Calculated properties

At the r²SCAN+rVV10 level, Sr2Bi3 (Immm) shows an average interband contribution to Im(ε) in the 800–2500 nm range of 7.2.

According to r2SCAN meta-GGA, Rh4Si3P (Pm) has an average interband contribution to Im(ε) in the 800–2500 nm range of 6.3.

According to r2SCAN meta-GGA, RhZn15 (P-6m2) has an average interband contribution to Im(ε) in the 800–2500 nm range of 48.

At the r2SCAN meta-GGA level, Pd3Ga2Al8 (Cmmm) shows an average interband contribution to Im(ε) in the 800–2500 nm range of 43.

According to r2SCAN meta-GGA, Sr2NiAgSn4 (Amm2) has an average interband contribution to Im(ε) in the 800–2500 nm range of 22.

According to r2SCAN meta-GGA, Y4NiGe8 (Pmm2) has an average interband contribution to Im(ε) in the 800–2500 nm range of 32.

At the r2SCAN meta-GGA level, Ti2TaC2 (C2/c) shows an average interband contribution to Im(ε) in the 800–2500 nm range of 23.

According to r2SCAN meta-GGA, Y2GaSi2 (P4/mbm) has an average interband contribution to Im(ε) in the 800–2500 nm range of 28.